Sc<sub>6</sub>Cu<sub>5</sub>Zn (space group Cmmm)
functional: DFT (r2SCAN)
V<sub>zz</sub> at the Zn nucleus: 0.53 ×10²¹ V/m²
η<sub>Q</sub>(Zn): 0.88
magnitude of C<sub>Q</sub>(Zn): 1.56 MHz
highest-frequency Zn NQR line: 0.421 MHz

Fr<sub>2</sub>Al<sub>2</sub>Sb<sub>2</sub>O<sub>7</sub> (space group P-3m1)
functional: DFT (r2SCAN)
V<sub>zz</sub> at the Sb nucleus: -32.2 ×10²¹ V/m²
η<sub>Q</sub>(Sb): 0.00
magnitude of C<sub>Q</sub>(Sb): 423 MHz
highest-frequency Sb NQR line: 127 MHz

Ca<sub>6</sub>Mg<sub>23</sub> (space group Fm-3m)
functional: DFT (r2SCAN)
V<sub>zz</sub> at the Ca nucleus: 1.46 ×10²¹ V/m²
η<sub>Q</sub>(Ca): 0.00
magnitude of C<sub>Q</sub>(Ca): 1.44 MHz
highest-frequency Ca NQR line: 0.308 MHz

Ni<sub>2</sub>FeSbO<sub>6</sub> (space group R3)
functional: r²SCAN+U
V<sub>zz</sub> at the Fe nucleus: 1.78 ×10²¹ V/m²
η<sub>Q</sub>(Fe): 0.00
V<sub>zz</sub> at the Sb nucleus: 1.99 ×10²¹ V/m²
η<sub>Q</sub>(Sb): 0.00
magnitude of C<sub>Q</sub>(Sb): 26.1 MHz
highest-frequency Sb NQR line: 7.83 MHz

Pd<sub>3</sub>Au<sub>2</sub>Sn (space group Cmmm)
functional: DFT (r2SCAN)
V<sub>zz</sub> at the Sn nucleus: 2.06 ×10²¹ V/m²
η<sub>Q</sub>(Sn): 0.34

CsCO2F (space group P21/m)
functional: DFT (r2SCAN)
V<sub>zz</sub> at the O nucleus: -11.9 ×10²¹ V/m²
η<sub>Q</sub>(O): 0.71
magnitude of C<sub>Q</sub>(O): 7.36 MHz
highest-frequency O NQR line: 2.04 MHz
V<sub>zz</sub> at the F nucleus: 21.3 ×10²¹ V/m²
η<sub>Q</sub>(F): 0.28

VCoNiZn (space group P4mm)
functional: DFT (r2SCAN)
V<sub>zz</sub> at the V nucleus: 2.62 ×10²¹ V/m²
η<sub>Q</sub>(V): 0.00
magnitude of C<sub>Q</sub>(V): 3.29 MHz
highest-frequency V NQR line: 0.705 MHz
V<sub>zz</sub> at the Co nucleus: 0.38 ×10²¹ V/m²
η<sub>Q</sub>(Co): 0.00

La<sub>4</sub>NSe<sub>2</sub>S (space group P2/m)
functional: r²SCAN+rVV10
V<sub>zz</sub> at the N nucleus: 0.33 ×10²¹ V/m²
η<sub>Q</sub>(N): 0.92
magnitude of C<sub>Q</sub>(N): 0.164 MHz
highest-frequency N NQR line: 0.161 MHz
V<sub>zz</sub> at the S nucleus: -0.39 ×10²¹ V/m²
η<sub>Q</sub>(S): 0.15